| Formula | Symmetry | System | Functional | Remark | Result |
|---|---|---|---|---|---|
| supported Ta_3 cluster on bare β-phase Si₃N₄(0001) | - | unreacted with the surface | r2SCAN+rVV10 | this method missed its lab check; rests on an intact structure that is metastable against reacting with the surface; the surface is metastable, as it has a lower form | total energy difference, heaped or upright configuration minus flat-lying configuration 4.16 eV |
| bilayer of GaSe-type In2SSe (Se-In-In-S from the bottom) on GaSe-type In2SSe (S-In-In-Se from the bottom) in AbbA AbbA stacking | - | sites lettered from the bottom, anions in capitals | LDA | not checked against measurements | energy difference ΔE from the AbbA BccB stacking order 74.01 meV per unit cell; distance from the top atomic plane of the lower layer to the bottom atomic plane of the upper layer 3.677 Å |
| F at the Cu(111)/Ta-terminated rock-salt TaN(111) coincidence interface | - | one solute atom per 0.72 nm², matched at 13:9 surface cells, rotated by 13.9°, TaN strained by -2.3% and -2.3% | r2SCAN | not checked against measurements; an idealized interface, with no sites tried inside the TaN; the partner has distorted; the conductor would break within itself first | free-surface segregation energy of a solute from a substitutional site in bulk Cu to the Cu fracture surface (negative if bound) -2.43 eV |
| zinc blende ZnSe | F4̄3m | Si dopant on a Se site, neutral, 2 unpaired electrons | r2SCAN + T-matrix and Boltzmann transport | this method missed its lab check; leaves out scattering by the defect's spin or reorientation; rough, as its electronic state depends on the k-points | defect density required to reduce the lattice thermal conductivity by 10% at 300 K 4.4e+18 cm^-3; defect density required to reduce the lattice thermal conductivity by 50% at 300 K 1e+20 cm^-3 |
| O₂ on Rh(111) with 2.5 Me-amd nm⁻² preadsorbed | - | 1.57 nm² cell, Me-amd: N,N'-dimethylacetamidinate | rev-vdW-DF2 | - | shortest adsorbate-to-substrate O–Rh bond distance 1.99 Å; d(O–O) in the adsorbate 1.45 Å |
| shorted metal-ferroelectric-metal structure of Pca2_1 ZrO₂(111) with Ru(0001) as top and bottom electrodes | - | 6 cation planes thick, hcp Ru strained to fit the film, abrupt single-domain model, polarization counted from cubic fluorite, with 1/2 O removed for each outermost cation at its top interface, polarized toward the top interface, planes counted from the interface that the polarization points away from | r2SCAN+rVV10 | not checked against measurements | out-of-plane polar cation–anion displacement δz in cation plane 1 0.14 Å; out-of-plane polar cation–anion displacement δz in cation plane 2 0.17 Å; out-of-plane polar cation–anion displacement δz in cation plane 3 0.16 Å; out-of-plane polar cation–anion displacement δz in cation plane 4 0.16 Å; out-of-plane polar cation–anion displacement δz in cation plane 5 0.16 Å |
| shorted metal-ferroelectric-metal structure of Pca2_1 Hf₀.₅Zr₀.₅O₂(111) with Ru(0001) as top and bottom electrodes | - | 6 cation planes thick, ordered alloy, hcp Ru strained to fit the film, abrupt single-domain model, polarization counted from cubic fluorite, with Sn in place of all the outermost cations at its top interface, polarized toward the top interface | r2SCAN+rVV10 | the same calculation in HSE06 missed its lab check | electron barrier height for polarization directed away from the interface 1.84 eV; electron barrier height for polarization directed toward the interface 2.13 eV; Φp (P pointing away from the interface) 2.78 eV; p-type SBH (polarization into the interface) 2.49 eV |
| diamond-cubic Ge | - | substitutional Pt impurity, in its lowest form at each charge | HSE06 | - | formation energy relative to the unstrained crystal at -1.5% hydrostatic volume strain, charge +1, Fermi energy at the valence band edge -6 meV; formation energy relative to the unstrained crystal at +1.5% hydrostatic volume strain, charge +1, Fermi energy at the valence band edge 6 meV; change in defect formation energy at +1% strain under uniaxial stress along [110] for charge state +1, most favorable orientation, Fermi level at the VBM -14 meV |